Simulation summary

formula	symmetry	system	method	result
SrCuSeF	P4/nmm	electrons	HSE06 + SOC	Seebeck coefficient at 900 K and a carrier concentration of 1e+18 cm⁻³ -479 μV K⁻¹; Seebeck coefficient at 900 K and a carrier concentration of 1e+19 cm⁻³ -284 μV K⁻¹; Seebeck coefficient at 900 K and a carrier concentration of 1e+20 cm⁻³ -117 μV K⁻¹
double perovskite NaLa2IrO6	-	-	r2SCAN and HSE06	static dielectric constant ε_0 18.8